Formula; System; Functional; Remark; ¹⁷O quadrupole coupling C_Q (eQV_zz/h) [MHz]
amorphous phase of In-Ga-Zn-O with 1:4:1 cation stoichiometry; "O atom (bonded to 3 Ga; 2.79 Å from the defect) at an O vacancy holding one H (charge +1; as H on metal; the missing O was bonded to 1 In, 1 Ga and 1 Zn; nearest metals Ga at 1.9 Å, In at 2.2 Å, Zn at 2.2 Å, Ga at 3.4 Å and Ga at 3.6 Å)"; HSE06 on r²SCAN geometries; "such values missed their lab check; a learned potential made the glass"; 5.48